Computed values

| Formula | Theory | Remark | Ec − EF at the interface [eV] | EF − Ev at the interface [eV] |
|---|---|---|---|---|
| CdS (101̄0) covered by Hf₃Ge₂ | r2SCAN with HSE06 band edges | this method failed its lab check | -0.05 | 2.21 |